Simulation summary

Compound & Symmetry & Method & Result \\
\hline
Rb$_{3}$Ti$_{3}$P$_{7}$S$_{25}$ & P6$_{3}$ & r2SCAN+rVV10 & bulk modulus 16 GPa \\
Hf2V3Ni & R-3m & r2SCAN & average atomic basin volume of hafnium from Bader analysis 15.5 Å3; average atomic basin volume of vanadium from Bader analysis 14.7 Å3; average atomic basin volume of nickel from Bader analysis 17.9 Å3 \\
Sc$_{3}$ZnGa & Cmcm & r2SCAN & ΔH$_{f}$ -0.44 eV/atom \\
WRh$_{5}$Zn$_{4}$ & P4/mmm & r2SCAN & unscreened plasma energy of the conduction electrons 6.08 eV; unscreened plasma energy (minimum over polarisation directions) 4.77 eV; lowest plasmon energy 20.19 eV; −ε′/ε″ (633 nm) 0.23; solar absorptance α$_{s}$ (opaque) 36 %; light transmittance τ$_{v}$ of a 10 nm layer 25 % \\
TiMo$_{7}$ & R$\bar{3}$m & r2SCAN & closest Mo–Mo contact distance 2.69 Å; closest Ti–Mo contact distance 2.73 Å \\
ScHCl & R-3m & r2SCAN+rVV10 & average atomic basin volume of scandium from Bader analysis 10.9 Å3; average atomic basin volume of hydrogen from Bader analysis 8.5 Å3; average atomic basin volume of chlorine from Bader analysis 26.5 Å3 \\
K$_{2}$Ca$_{2}$NpO$_{6}$ & C2/m & r2SCAN & cell volume per atom 17.2 Å³/atom \\
V3SeI7 & P1 & r2SCAN+U+rVV10 & Curie temperature T$_{C}$ 62 K; mean-field estimate of the ordering temperature 138 K; Weiss temperature θ$_{W}$ 136 K; energy span of the magnon dispersion 65 meV; spin-wave stiffness constant D 52 meV Å²; magnetic exchange stiffness (A$_{ex}$) 0.35 pJ/m \\
Ba$_{3}$B$_{10}$O$_{17}$Br$_{2}$ & C2/c & r2SCAN & energy separation ΔE to the next valence band 0.00 eV \\
VCr$_{2}$Pt$_{8}$ & Immm & r2SCAN & cell volume per atom 15.4 Å³/atom \\
BaPd2AsP & I4/mmm & r2SCAN & cell volume per atom 20.5 Å³/atom \\
MgAg9Zn2 & P4/mmm & r2SCAN & average interband ε₂ between 800 and 2500 nm 12 \\
GaZr$_{2}$Te$_{4}$ & P2/m & r2SCAN+rVV10 & N(E$_{F}$) including spin-orbit coupling 0.42 per eV per atom \\
BaMgRu$_{2}$O$_{8}$ & P$\bar{3}$ & r2SCAN & dE_g/dP 19.5 meV/GPa; theoretical ∂E$_{g}$/∂(ln V) -0.42 eV; theoretical dE_g^dir/d ln V 0.07 eV; fractional change in magnetic moment per fractional change in volume 0.08; bulk modulus of elasticity 21.4 GPa \\
Ag3 Cl12 Li4 Rb1 & #204 & HSE06 & largest sphere-integrated Ag moment magnitude 0.29 μB \\
SrTbCuS$_{3}$ & Cmcm & r2SCAN & electron effective mass 0.63 m0 \\